We ran PBEsol+SOC on Ag2CuAu9 (C2/m, #12) and found that its density of states within about 0.4 eV of the Fermi level is 0.283 states/eV per atom.